{"compound": "monoclinic AgInMg2S4", "space_group": "Cm", "system": "neutral Mg-site vacancy (site 2 of 2), simulation box of 32 atoms", "method": "DFT-PBEsol", "remark": "doubtful: the moment doesn't fit the electron count, so bands are partly filled on this k-mesh", "net spin moment of the cell [μB]": 0.739, "largest spin moment on one atom [μB]": 0.140}
{"compound": "cubic Al2CuPd", "space_group": "Fm-3m", "system": "Au-on-Pd substitution, 1 in every 8 substituted", "method": "r2SCAN+rVV10", "density of states within about 0.4 eV of the Fermi level [states/eV per atom]": 0.193}
{"compound": "(100) monoclinic Al6As5P surface", "space_group": "C2", "system": "film thickness 6.0 Å", "method": "hybrid DFT (HSE06)", "ionization energy [eV]": 5.95}
{"compound": "hexagonal CoNb2Ni3", "space_group": "P6_3/mmc", "system": "Fe-on-Co substitution, 1 in every 6 substituted", "method": "r2SCAN+rVV10", "remark": "doubtful", "net spin moment of the cell [μB]": 26.19}
{"compound": "TaMn2Ga", "space_group": "P4/mmm", "method": "vdW-DF2", "density of states within about 0.4 eV of the Fermi level [states/eV per atom]": 0.720, "spin polarisation near the Fermi level [%]": -44.69, "largest spin moment on one atom [μB]": 1.311}
{"compound": "rhombohedral Ac2H4S", "space_group": "R-3m", "method": "r2SCAN0", "calculated widest gap near the Fermi level [eV]": 4.534, "calculated gap between filled and empty levels [eV]": 4.534}
{"compound": "Mg3La4Ag", "space_group": "P4/mmm", "system": "Pd substituting for Ag, 1 in 4", "method": "PET-MAD-S 1.6 (machine-learned potential)", "substitution energy [eV]": -0.93}
{"compound": "(10-10) hexagonal Bi2MgZr6 surface", "space_group": "P-62m", "system": "film thickness 13.5 Å", "method": "DFT (r2SCAN)", "work function [eV]": 3.49}